| compound | functional | result |
|---|---|---|
| interstitial W inside the layer in free-standing monolayer WS2 (2H) under 2% biaxial tension | rev-vdW-DF2 | most stable charge with Fermi level in mid gap 0.00 e |
| pair of substitutional Cl atoms on adjacent top and bottom S sites in freestanding monolayer 2H-MoS2 | DFT-HSE06 | most stable charge with Fermi level in mid gap 1 e; highest stable charge 2 e; lowest stable charge 0.00 e |